DFT results

[DD-RSH-CAM with spin-orbit coupling] CsNa₂BP₂ (I4/mmm, tetragonal): calculated band gap E_g = 3.42 eV
[GW (G0W0@r2SCAN)] VSbO₄ (C2/c, monoclinic): calculated band gap E_g = 3.21 eV
[HSE06] Na₂AlBS₄ (P2/c, monoclinic): calculated band gap E_g = 3.94 eV
[HSE06] orthorhombic RbClO₄: calculated band gap E_g = 7.85 eV
[HSE06] cubic perovskite KMgCl₃: calculated band gap E_g = 5.76 eV
[HSE06] ThTe₃ (P2₁/m, monoclinic): calculated band gap E_g = 1.00 eV
[r2SCAN+rVV10] In₂HfS₅ (P3̄m1, trigonal): calculated band gap E_g = 0.93 eV
[HSE06] K₃S₂ (Immm, orthorhombic): calculated band gap E_g = 3.19 eV
[r2SCAN+rVV10] LiTe2 (P-3m1): calculated band gap E_g = 0.00 eV
[HSE06] Bi₂CdTiO₆ (R3, rhombohedral): calculated band gap E_g = 3.94 eV
[PBEsol] BaAgP (P6₃/mmc, hexagonal): calculated band gap E_g = 0.00 eV
[GW (G0W0@r2SCAN)] chalcopyrite ZnGeAs2 (I-42d), start: r²SCAN: calculated band gap E_g = 1.02 eV [lab value: band gap = 1.15 eV (chalcopyrite, at Γ)]
[DD-r2SCANH with spin-orbit coupling] NaIOF₂ (Cmcm, orthorhombic): calculated band gap E_g = 4.99 eV
[HSE06] CuSiAsS (Pca2₁, orthorhombic): calculated band gap E_g = 1.64 eV
[r2SCAN] Na₂Pt (P6/mmm, hexagonal): calculated band gap E_g = 0.00 eV
[HSE06] TaSbO4 (Cc): calculated band gap E_g = 3.78 eV [lab value: TaSbO4 (phase not stated): band gap = 3.7 eV (powder)]
[r2SCAN] Ca2NH (Fd-3m): calculated band gap E_g = 1.92 eV
[r2SCAN] Fe₂MnGa (P4/mmm, tetragonal): calculated band gap E_g = 0.00 eV
[HSE06] CdTlSb (Pnma): calculated band gap E_g = 0.00 eV
[r2SCAN] Cu₂GaRhO₄ (R3̄m, rhombohedral): calculated band gap E_g = 1.49 eV
[r2SCAN] Y₄MgGe₃ (P3̄1m, trigonal): calculated band gap E_g = 0.00 eV
[HSE06] CoSbS (P2₁3, cubic): calculated band gap E_g = 1.40 eV [lab value: CoSbS (pararammelsbergite type, Pbca): band gap = 0.5 eV (thermal gap, from data above 600 K, resistivity vs temperature)]
[r2SCAN+rVV10] HfGeSe (P4/nmm, tetragonal): calculated band gap E_g = 0.00 eV
[r2SCAN] monoclinic LaTaO₄: calculated band gap E_g = 3.98 eV